According to WC, the (100) surface of Nb2AsP (space group Imm2) (8.5 Å film) has a DOS near E_F (about ±0.2 eV) of 0.706 states/eV per atom.